compound, symmetry, system, theory, remark, result
bare Ir(111), -, "band of the C-H stretch of CH bonded to two C and Ru (the higher in wavenumber of 2 such; 6 modes per cell) at the reacting site after the step Ru(EtCp)2 → C14H17Ru* + H* (Ru(EtCp)2 dissociates at a C-H bond of an ethyl's CH3), 1.0 nm² cell", rev-vdW-DF2, not checked against measurements; the product may have lower forms, "infrared intensity (per cell, field normal to the surface) 6.3 km/mol"
silicon (100) surface in the 2×1 reconstruction with one fluorine atom bonded to each dimer atom, -, "N atom (bonded to 3 Si of the surface) of reacted NF3 (split into N (on Si) and 3 × F (on Si)), surface concentration Γ = 0.85 nm⁻²", r2SCAN on r2SCAN+rVV10 geometries, other products may be lower, "Bader charge of N (ground state) -2.25 e; Bader charge of N (with the core hole, counting its charge) -1.72 e; adsorbate's gain of Bader electrons with the core hole (which overstates the charge transfer) 0.41"
zinc-blende InP, F-43m, "P on In's site next to Si on In's site, charge +2, spin 1/2, about Cs symmetry, nucleus: P with 1 Si at 2.29 Å and 3 In at 2.62 Å, 3.78 Å from the atom with the most spin", r2SCAN on HSE06 geometries, -, net spin on the atom (in its Voronoi cell) 0.034 electrons
parallel bilayer of GaSe-type AlTe in AbbA BccB stacking, -, "stacking sequence read from the bottom up, capital letters denote anions", rev-vdW-DF2, not checked against measurements, electrostatic potential step (vacuum above minus below) -26.3 mV; interlayer shear mode of rigid layers 13.7 cm-1; interlayer breathing mode of rigid layers 24.5 cm-1; mean electrostatic potential at the upper layer's atoms minus the lower's -28.9 mV
reaction SiH3N(CH3)2* → SiH2N(CH3)2* + H* on Si-terminated MnP-type RhSi(011) (axes b < a < c) precovered with 3.8 CH2CHCH2 per nm², -, slab cell with a surface area of 1.58 nm², rev-vdW-DF2, "this method missed its lab check on clean surfaces' barriers; the layer has a lower arrangement that the search missed; the layer rearranges into a higher form than its reference, and a lower one may exist; any barrier to entering the layer is left out", energy of the transition state relative to the gas-phase reactant -0.65 eV
H adsorbed on the Si-terminated (112) surface of tetragonal WSi2 with 12.1 preadsorbed O atoms per nm², -, slab cell with a surface area of 1.24 nm², rev-vdW-DF2, "this method missed its lab check on clean surfaces; the surface itself rearranges; the layer rearranges into a higher form than its reference, and a lower one may exist; may include a further rebuilding of the surface", formation energy (against H2(g)) -0.06 eV; change in adsorption energy from the clean surface (positive if weaker) 0.51 eV
AlSb (F-43m) with Cd on 1.56% of the Al sites (2.7×10²⁰ cm⁻³), -, "periodic array of neutral dopants, at the undoped r2SCAN+rVV10 lattice, no spin-orbit coupling", LAK on r2SCAN geometries, not checked against measurements, shift of the valence band edge on doping (aligned at the host's cores) 0.087 eV; spectral weight kept by the valence band edge 86 %; share of the valence band edge on Cd 2.6 %; shift of the conduction band edge on doping (aligned at the host's cores) 0.023 eV; spectral weight kept by the conduction band edge 99 %; share of the conduction band edge on Cd 0.4 %
"isolated Au(ads) on biaxially strained Cu(110) (ε = −1.5%, compressive)", -, -, RPBE, the same calculation in r2SCAN+rVV10 missed its lab check on metal adatoms, adsorption energy from the free atom (negative if bound) -2.827 eV
TaSi2, No. 180, "K in solid solution, chemical-potential range limited by precipitation of the pure elements or by vacancies forming spontaneously, without other compounds as competing phases", optB86b-vdW on r2SCAN geometries, the same calculation in r2SCAN missed its lab check, "equilibrium activation energy of diffusion by Si vacancies, from its most stable site (Ta-rich) 1.88 eV; equilibrium activation energy of diffusion by Si vacancies, from its most stable site (Si-rich) 3.79 eV"
hydroxylated α-Al2O3(1-102) substrate with 4.1 × 10¹⁴ terminal and 4.1 × 10¹⁴ bridging OH groups per cm², -, "S atom (in SH; bonded to H, and to Al of the surface; accepting an H bond from O) of reacted H2S (split into SH (on Al) and H (on O)), surface concentration Γ = 0.82 nm⁻²", r2SCAN ΔSCF on r2SCAN+rVV10 geometries, "its lab check passed, but had no case like this; other products may be lower", "core-level S 2p3/2 binding energy (from the vacuum level of the adsorbate-free surface, calibrated to one measured line) 166.68 eV"
Si diffusion along the Σ13 (510)[001] symmetric tilt grain boundary in bcc Mo, -, -, DFT-PBEsol, the same calculation in r2SCAN missed its lab check; may depend on the cell's width, "activation energy including any defect formation (along [1-50]) 4.28 eV; activation energy in the easiest direction minus the bulk's -1.62 eV; activation energy in the easiest direction minus the bulk's, plus the segregation energy -2.54 eV"
single free-standing layer of hexagonal BN, -, "one impact of a neutral 50 eV Ar atom, incident at 30° from the normal, on a line that passes 1.61 Å from B at the top and 0.39 Å from N at the top, slab at 0 K", RPBE on r2SCAN geometries, "not checked against measurements; one trajectory, not a mean", "lasting energy change (of the relaxed slab and whatever left it, at rest, over the untouched slab and the free projectile) 11.95 eV"
rutile TiO2, No. 136, "palladium on the titanium site (Pd_Ti), charge -1, spin 1/2, about D2h symmetry, nucleus: O with 2 Ti at 1.88 to 1.97 Å and 1 Pd at 2.02 Å, 2.02 Å from the atom with the most spin, mean of 4 alike", DFT-HSE06, -, principal ¹⁷O hyperfine value (smallest in size) -13.7 MHz; principal ¹⁷O hyperfine value (middle in size) -14.0 MHz; principal ¹⁷O hyperfine value (largest in size) -19.8 MHz; core-polarization part of the isotropic ¹⁷O hyperfine coupling 0.80 MHz
a-GaZnO (Ga:Zn = 5:1), -, "Ga atom (bonded to 4 O at 1.81 to 1.88 Å), defect-free quenched configuration #3", HSE06 on r2SCAN geometries, such values missed their lab check; a learned potential made the glass, quadrupole coupling C_Q of ⁷¹Ga 24.8 MHz
the reaction Ni(CH3N(CH3)CH2C(CH3)O)* → Ni* + CH3N(CH3)CH2C(CH3)O* on Ni/Si-terminated NiSi(010) (axes b < a < c), -, -, harmonic transition-state theory on RPBE//rev-vdW-DF2, "the barrier may be too low, as DFT didn't follow the whole path", "log10 of the forward rate constant in s⁻¹ (200 °C) 6.3; log10 of the forward rate constant in s⁻¹ (300 °C) 7.4; log10 of the forward rate constant in s⁻¹ (400 °C) 8.2; log10 of the backward rate constant in s⁻¹ (300 °C, per site at unit coverages) 6.2"
amorphous Ga2O3, -, "Ga atom (bonded to 6 O; 3.75 Å from the defect) at an O vacancy holding one H (charge -1; as H on metal; the missing O was bonded to 3 Ga; nearest metals Ga at 1.7 Å, Ga at 1.9 Å, Ga at 2.1 Å, Ga at 3.1 Å and Ga at 3.3 Å)", DFT-r2SCAN, "such values missed their lab check; a learned potential made the glass; metals trap two of the electrons; includes a lasting rearrangement of the glass; the sign means little, as η is near 1", quadrupole coupling C_Q of ⁷¹Ga 6.6 MHz; field-gradient asymmetry η 0.97